DFT results

r2SCAN+rVV10 run on Nb(110) with 7.3 F per nm² on its terrace, etch step *NbO + *F → NbOF(g) (the Nb is an adatom, and takes F from the terrace), 1.23 nm² cell finished: niobium-fluorine distance in the transition-state geometry, for the bond that forms = 2.51 Å, Nb–F distance at the saddle point, shorter of two bonds broken by the reaction = 2.35 Å, Nb-F interatomic distance at the saddle point, longer of two bonds the reaction breaks = 3.00 Å, lower bound for the TS imaginary mode (magnitude) = 142 1/cm